{"compound": "Ru", "space_group": "P6_3/mmc", "system": "ordered alloy with palladium at a site fraction x = 1/16 on the ruthenium sublattice, cell formula Ru15Pd, SG P-6m2, charge 0, tensile axis [0001], other σ_ij = 0", "method": "DFT-r2SCAN", "remark": "run without spin, though a magnetic state lies lower at the highest stress", "distance between the Ru-Ru neighbours that the load stretches most (at 10% tensile strain) [Å]": 2.913, "distance between the Ru-Ru neighbours that the load stretches most (at 12.5% tensile strain) [Å]": 3.034, "distance between the Ru-Ru neighbours that the load stretches most (at 15% tensile strain) [Å]": 3.122, "distance between the Ru-Ru neighbours that the load stretches most (at 17.5% tensile strain) [Å]": 3.202}